DFT-r2SCAN predicts that cubic Mo3Al intermetallic (No. 223) (Cr3Si-type, (011)[100] shear, other stress components relaxed) has a separation of the molybdenum–aluminum neighbours most extended by the load when sheared to 17.5% strain of 2.907 Å, a separation of the molybdenum–aluminum neighbours most extended by the load when sheared to 21% strain of 2.941 Å, a separation of the molybdenum–aluminum neighbours most extended by the load when sheared to 24.5% strain of 2.975 Å, a separation of the molybdenum–aluminum neighbours most extended by the load when sheared to 28% strain of 3.012 Å, a separation of the molybdenum–aluminum neighbours most extended by the load when sheared to 31.5% strain of 3.047 Å and a separation of the molybdenum–aluminum neighbours most extended by the load when sheared to 35% strain of 3.079 Å.